Calculated properties

Within r²SCAN, the (001) surface of CaTi<sub>3</sub>SiN<sub>2</sub> [P4/nmm] is found to have a surface energy of 0.53 J m-2. Within r²SCAN, Cs5Ge3 [Amm2] is found to have a magnetic moment of 0.00 Bohr magnetons per atom. Ta<sub>6</sub>WFe<sub>6</sub> [R-3m] was studied in r²SCAN, where its magnetic moment equals 0.00 Bohr magnetons per atom. A N monovacancy in BeAl<sub>4</sub>GeN<sub>6</sub> [P2<sub>1</sub>] was studied in the study of a defect in HSE06 (with r2SCAN's lattice and size correction), where its depth of the defect donor level from the conduction band edge (HSE06 hybrid functional) equals 1.80 eV, its HSE06 acceptor ionisation energy of the defect, measured from the top of the valence band equals 3.95 eV and its distance of the deepest charge transition level from the closer band edge, calculated with HSE06 equals 1.80 eV.